First-principles data

Crystal, Symmetry, System, Functional, Remark, Result, expt.
V2Ru3Fe3, R3m, "substitutional tungsten impurity at the vanadium site (W_V) (14-fold site), substitution level 1/8", DFT (PBEsol), -, lattice constant a 4.147 Å; lattice constant c 20.35 Å; mean distance from the doped site to its 14 nearest neighbours 2.714 Å; change in volume per atom 0.848 %, -
TiMo3STe7, Pm, -, r2SCAN+rVV10, -, lattice constant a 6.149 Å; lattice constant b 3.524 Å; lattice constant c 13.97 Å, -
CuBS2, I-42d, "Sn substituting for B, 1 in 8", DFT (r2SCAN), -, lattice constant a 5.045 Å; lattice constant c 9.441 Å; mean distance from the doped site to its 4 nearest neighbours 2.488 Å; change in volume per atom 6.703 %, -
SrAuZn2Sn, I4mm, "substitutional germanium impurity at the tin site (Ge_Sn), dopant: Ge, 11.1%", DFT (r2SCAN), -, lattice constant a 4.468 Å; lattice constant c 11.23 Å; mean distance from the doped site to its 5 nearest neighbours 2.574 Å; change in volume per atom -1.057 %, -
InGa4As2Sb3, F222, "substitutional germanium impurity at the gallium site (Ge_Ga) (site 2 of 2), substitution level 1/12", DFT (r2SCAN), -, lattice constant a 6.055 Å; lattice constant b 6.055 Å; lattice constant c 30.26 Å; mean distance from the doped site to its 4 nearest neighbours 2.621 Å; change in volume per atom 0.841 %, -
Sc2IrAg, P4/mmm, "substitutional ruthenium impurity at the iridium site (Ru_Ir), substitution level 1/8", DFT (r2SCAN), -, lattice constant a 4.699 Å; lattice constant c 3.248 Å; mean distance from the doped site to its 14 nearest neighbours 3.037 Å; change in volume per atom -0.074 %, -
V5Cr3, -, "(110)-oriented slab, ≈8-Å-thick layer", DFT (PBEsol), -, lattice constant a 4.091 Å; lattice constant b 11.63 Å; mean distance to the nearest neighbour 2.398 Å; height between the outermost atoms 6.013 Å, -
Ga4Al2PAs5, R3, "N substituting for P, 1 in 4", DFT (r2SCAN), -, lattice constant a 6.829 Å; lattice constant c 19.50 Å; mean distance from the doped site to its 4 nearest neighbours 2.059 Å; change in volume per atom -2.178 %, -
Ba2Nb5O9, P4/mmm, "substitutional gold impurity at the niobium site (Au_Nb) (5-fold site), substitution level 1/10", DFT (r2SCAN), -, lattice constant a 4.246 Å; lattice constant c 12.19 Å; change in volume per atom 2.743 %, -
LaCr4Se8, R-3m, "substitutional manganese impurity at the chromium site (Mn_Cr) (site 2 of 2), substitution level 1/8", DFT (PBEsol), -, lattice constant a 7.234 Å; lattice constant c 20.17 Å; mean distance from the doped site to its 6 nearest neighbours 2.487 Å; change in volume per atom 0.375 %, -
Cd2HgTe3, C2, -, DFT (PBEsol), -, lattice constant a 7.864 Å; lattice constant b 4.489 Å; lattice constant c 10.28 Å; β of the conventional cell 93.19 °, -
Fe2Co3Ge, P-3m1, -, DFT (r2SCAN), -, lattice constant a 4.028 Å; lattice constant c 4.952 Å, -
In2Al3Sb5, I-4m2, "substitutional germanium impurity at the antimony site (Ge_Sb) (site 2 of 3), substitution level 1/15", DFT (r2SCAN), -, lattice constant a 4.438 Å; lattice constant c 31.67 Å; mean distance from the doped site to its 4 nearest neighbours 2.561 Å; change in volume per atom -1.368 %, -
Hf4IrCo3, R-3m, -, DFT (r2SCAN), -, lattice constant a 4.523 Å; lattice constant c 22.20 Å, -
Sn2Ge2STe3, R3m, "substitutional antimony impurity at the tin site (Sb_Sn) (3-fold site), substitution level 1/8", DFT (r2SCAN), -, lattice constant a 4.256 Å; lattice constant c 43.83 Å; mean distance from the doped site to its 3 nearest neighbours 2.592 Å; change in volume per atom -0.232 %, -
CoAsTe, P213, "substitutional sulfur impurity at the arsenic site (S_As), substitution level 1/16", DFT (r2SCAN), -, lattice constant a 5.984 Å; mean distance from the doped site to its 4 nearest neighbours 2.425 Å; change in volume per atom -0.237 %, -
TiNbSi, P31m, "substitutional magnesium impurity at the titanium site (Mg_Ti), substitution level 1/9", DFT (r2SCAN), -, lattice constant a 6.812 Å; lattice constant c 3.555 Å; mean distance from the doped site to its 12 nearest neighbours 2.855 Å; change in volume per atom 0.171 %, -
CaAgAuGeS2Se2, C2, -, hybrid DFT (HSE06), -, lattice constant a 10.43 Å; lattice constant b 7.197 Å; lattice constant c 6.660 Å; density 5.156 g/cm³; mean distance to the nearest neighbour 2.391 Å; mean distance from Au to its 2 nearest neighbours 2.318 Å, -
CoSeBr, P-1, "substitutional phosphorus impurity at the selenium site (P_Se), substitution level 1/12", r2SCAN+rVV10, -, lattice constant a 3.426 Å; lattice constant b 6.160 Å; lattice constant c 6.280 Å; mean distance from the doped site to its 3 nearest neighbours 2.150 Å; change in volume per atom 0.000 %, -
MgTiIrGa, F-43m, "substitutional tantalum impurity at the titanium site (Ta_Ti), substitution level 1/16", DFT (r2SCAN), -, lattice constant a 6.208 Å; mean distance from the doped site to its 8 nearest neighbours 2.707 Å; change in volume per atom 0.275 %, -
black phosphorus, Cmce, -, r2SCAN+D3(BJ), -, lattice constant a 3.288 Å; lattice constant b 10.60 Å; lattice constant c 4.440 Å, "a = 3.32 Å (oC8, on the paper's own axes)"
BaLaAu2Sn2, P-3m1, -, DFT (r2SCAN), -, lattice constant a 4.828 Å; lattice constant c 8.587 Å; density 8.693 g/cm³; mean distance to the nearest neighbour 3.025 Å; shortest distance between two atoms 2.789 Å, -
La5Ge2Sb, Fmmm, -, DFT (r2SCAN), -, lattice constant a 11.86 Å; lattice constant b 11.86 Å; lattice constant c 14.07 Å, -
Ag2Cr2SiS6, C2/m, "substitutional iodine impurity at the sulfur site (I_S) (3-fold site), substitution level 1/18", DFT (r2SCAN), not the ground state, lattice constant a 6.061 Å; lattice constant b 10.43 Å; lattice constant c 7.234 Å; mean distance from the doped site to its 3 nearest neighbours 2.921 Å; change in volume per atom 1.491 %, -